First-principles data

- LiLa₂FeO₆ (R-3, #148): BLYP (remark: not the ground state) maximum spin magnetic moment on a single atom 2.345 μ_B